1. Ga2NP (R3m), phosphorus-site germanium (Ge_P), sublattice concentration 1/7: GGA-PBEsol density of states within about 0.4 eV of the Fermi level 0.141 states/eV per atom
2. Si2CGe (R3m), As substituting for C (site 2 of 2), 1 in 8: GGA-PBEsol density of states within about 0.4 eV of the Fermi level 0.161 states/eV per atom
3. Pt3PdSi4 (Pm): GGA-PBEsol density of states within about 0.4 eV of the Fermi level 0.257 states/eV per atom
4. TaMoS4 (Pmmn): LDA (remark: doubtful) density of states within about 0.4 eV of the Fermi level 0.423 states/eV per atom
5. MgSnCdZnO4 (Pmmm): PBE+U density of states within about 0.4 eV of the Fermi level 0.118 states/eV per atom
6. ordered Sn0.5Si2Ge1.5C (Cm), neutral carbon vacancy (V_C) (next to 2 Si), 30-atom simulation cell: GGA-PBEsol density of states within about 0.4 eV of the Fermi level 0.175 states/eV per atom
7. ordered Hf0.4Ti0.6N (R-3m), nitrogen-site carbon (C_N) (next to 6 Hf), 6.67% C doping: r2SCAN+rVV10 density of states within about 0.4 eV of the Fermi level 0.374 states/eV per atom
8. Hf2Mn (Fd-3m), manganese-site cobalt (Co_Mn), sublattice concentration 1/8: GGA-PBEsol density of states within about 0.4 eV of the Fermi level 0.910 states/eV per atom